With DFT-PBEsol, we obtain for perovskite LuGaO3(100) surface (11.0 Å film) an ionization potential of 6.28 eV.
With DFT-HSE06, we obtain for a neutral Au-on-Pt antisite defect in MgPtAu6 (space group C2/m) (32-atom cell, from the pure elements) (remark: doubtful: it includes the strain energy of another functional's geometry) a formation energy of 0.30 eV.
Calculations on the (110) surface of HfTi2AlN (space group Cmcm) (8.9 Å film) with r²SCAN+SOC (remark: doubtful: it includes the strain energy of another functional's geometry) yield a surface energy of 2.44 J/m2.
With r²SCAN+rVV10, we obtain for Si substituting for Al (site 2 of 3) in InGaAl3N5 (space group Cm) (1 in 9) a substitution energy of 2.11 eV.
With DFT (LDA), we obtain for the (001) surface of HfS2 (space group Fd-3m) (5.1 Å film) (remark: doubtful: it includes the strain energy of another functional's geometry) a surface energy of 0.67 J/m2.
Calculations on ordered Cd0.5Zn0.5Se0.5Te0.5(010) surface (space group Cc) (12.9 Å film) with DFT-r2SCAN yield a surface energy of 0.33 J/m2.
With DFT-r2SCAN, we obtain for a sheet of GeRhTe3 (space group R-3) (1 layer) an electron affinity of 4.27 eV.
With MACE-MPA-0 (machine-learned potential), we obtain for Mg4Pd5Bi (space group P4/mmm) a bulk modulus of 89 GPa.
With HSEsol, we obtain for HfPd6Zn5 (space group Cmmm) a density of states within about 0.4 eV of the Fermi level of 0.235 states/eV per atom.
With DFT-r2SCAN, we obtain for an Al substitutional on Co (next to 11 Co and 1 Cr) in CrCo8 (space group I4/mmm) (1 in 24) (remark: doubtful: the cells may be in different spin or electronic states, so their differences needn't come from the stated change) a density of states within about 0.4 eV of the Fermi level of 0.852 states/eV per atom, a spin polarisation near the Fermi level of -53.51 %, a net spin moment of the cell of 36.59 μB and a largest spin moment on one atom of 2.955 μB.
With DFT (LDA), we obtain for Ag5SnP2Se8 (space group P1) (far pair) (remark: doubtful: it includes the strain energy of another functional's geometry) an interaction energy of the pair (negative for attraction) of -0.608 eV.
With PET-OMAD-S (machine-learned potential), we obtain for Pt7Zn2 (space group P-31m) a shear modulus (Hill average) of 68.56 GPa, a Young's modulus (Hill average) of 187.0 GPa, an elastic constant C11 of 354.8 GPa, an elastic constant C12 of 174.7 GPa, an elastic constant C13 of 166.8 GPa and an elastic constant C33 of 336.9 GPa.